compound; symmetry; case; method; remark; result
zirconium monocarbide; Fm-3m; manganese diffusing by the vacancy mechanism, on the Zr sublattice, in a pair with one Zr vacancy; RPBE on r2SCAN geometries; -; local magnetic moment on Mn in the transition state 1.89 μ_B
InSb (F-43m) with Mg on 1.56% of the In sites (2.3×10²⁰ cm⁻³); -; periodic array of neutral dopants, at the undoped r2SCAN+rVV10 lattice, no spin-orbit coupling; TASK on r2SCAN geometries; not checked against measurements; "Fermi level penetration into the valence band (rigid bands of the pure host, same hole density) 0.134 eV; Fermi-level DOS of the undoped crystal in the rigid-band approximation (RBA) at the same hole density p 2.6e+21 per eV per cm³"
HfO2/GaAs(110) with Ga_As near the interface; -; GaAs side of interface 1 (upper (110) face, against HfO2), 5.2 Å deep, coordinated by 4 Ga; HSE06; one site in one model; "M_tot (spin) for charge state -1 1 μ_B; nearest-neighbor distance of the Ga atom, to Ga, charge state -1 2.391 Å; q_IAO(Ga), charge state -1 -0.28 e; Hirshfeld spin moment of the Ga atom carrying the most spin, charge state -1 0.21 μ_B"
N vacancy close to the GaN(1-100)/SiO2 interface; -; 6.2 Å into the GaN from interface 1, total charge +1, reaction: the N vacancy + H2 → 2 H on its cations; r²SCAN; "one path at one site in one model; not checked against measurements"; reverse activation energy 1.97 eV
SiO2/Si0.75Ge0.25(001) strained to Si; -; Si dangling bond (backed by two Si and one Ge, a model of the Pb1 centre) near the interface, 1.0 Å into the Si0.75Ge0.25 from interface 1, total charge 0, reaction: Si-F → bare Si + F in a nearby bond; r²SCAN; "one path at one site in one model; the bonds that change differ from those named; not checked against measurements"; "activation energy of the forward reaction 2.20 eV; reverse activation energy 0.38 eV; energy change of the reaction (products minus reactants) 1.82 eV"
GaF3(01-12) at its fivefold site; -; ligand transfer F* + SiCl3(CH3) → Cl* + SiFCl2(CH3), which hands Cl to a top Ga atom (originally bonded to 5 F), simulation cell with a 2.01 nm² cross-section parallel to the surface; RPBE//r2SCAN+rVV10; not checked against measurements; E(most strongly bound state found) − E(separated reactants) -0.28 eV
surface reaction Ir(hfac)(CO)2* -> Ir(hfac)(CO)* + CO* over the (211) facet of Ir precovered with 7.7 O per nm²; -; 1.82 nm² cell, hfac: hexafluoroacetylacetonate; harmonic transition-state theory on rev-vdW-DF2; "this method missed its lab check on clean surfaces' barriers; the barrier may be far too high, as the path may not begin at the reactant's lowest pose; may be too fast, as any rise to the separated fragments isn't counted"; "lg(k_fwd/s⁻¹) at 200 °C 5.7; lg(k_fwd/s⁻¹) at 300 °C 7.1; lg(k_fwd/s⁻¹) at 400 °C 8.0; common logarithm of the reaction probability per surface collision from the gas phase at 300 °C, layer blocking not included -0.3"
bixbyite indium(III) oxide; -; zirconium–fluorine complex (Zr_In–F_i), charge +1, spin 1/2, on the In site with 6 O at a mean 2.19 Å, about C1 symmetry, nucleus: Zr with 6 O at 2.08 to 2.19 Å and 1 F at 2.09 Å, part of the defect, 2.14 Å from the atom with the most spin; r2SCAN on HSE06 geometries; "a lower, rearranged state exists; the isotropic part is numerically unsure by about 3 MHz; the isotropic part lacks core polarization; in a test radical the isotropic part was over 25% off the all-electron value"; isotropic ⁹¹Zr HFCC 8.36 MHz